PbSnTe2 (space group P4/mmm), oxygen interstitial by the study of a defect (r2SCAN+rVV10, against HSE06's band edges) → defect formation enthalpy at mid-gap EF under the growth conditions most favourable to the defect 0.59 eV, interstitial formation energy at mid-gap (elemental reference) -2.09 eV
In2Se5 (space group C2) by r2SCAN+rVV10 → volume 28 Å3/atom
Sc5C (space group C2/m), (10-1) face by DFT-r2SCAN → surface energy σ 1.2 J m-2
Ca4ReN4 (space group P-1) by DFT-r2SCAN → net magnetic moment μ 0.0 μB per atom
rock-salt CaO (space group Fm-3m) by r2SCAN+U → bulk modulus 117 GPa [experiment: bulk modulus = 113 GPa (lime, 298 K)]
Ba7TiW8O32 (space group I-4) by B3LYP → ρ 6.14 g/cm^3, decomposition energy (negative if stable) 61 meV per atom
antiperovskite Sc3InC by r2SCAN+rVV10 → shear modulus G 91 GPa, Young's modulus E 213 GPa
Ca3GaAs3 (space group Pnma) by DFT-HSE06 → calculated bandgap energy 1.0 eV
Zn4ThTi5O16 (space group Cm) by r2SCANh → ΔEf -2.8 eV/atom
Sc4In3Al (space group P4/mmm), neutral missing indium atom by DFT-r2SCAN → change in net spin moment caused by a single vacancy 0.14 μ_B
KMg3Ga8 (space group P3m1), spin polarization neglected by DFT-r2SCAN → ΔEf -0.1 eV/atom
Ho2Pd2In (space group P4/mbm), (100) face by DFT-r2SCAN → surface energy σ 1.4 J m-2
HfTa3C2 (space group P-3m1) by DFT-r2SCAN → ρ 14.52 g/cm^3, decomposition energy (negative if stable) 82 meV per atom, cohesion energy 8.22 eV/atom, electronic DOS g(EF) 0.41 per eV per atom
ScPd6Cu (space group Fm-3m), (111) face by BEEF-vdW, on RPBE's structures → adsorption energy ΔE_C calculated with the BEEF-vdW functional 2.27 eV, CH3 adsorption energy (BEEF-vdW) 0.76 eV, difference in adsorption energies (C minus CH3) at the BEEF-vdW level 1.51 eV
LiTaO3 (space group Pnma), (011) face by DFT-r2SCAN → r2SCAN E_ads(H2, molecular) -0.12 eV
Cu2MoO4 (space group Fddd) by r2SCAN+U → ΔEf -1.3 eV/atom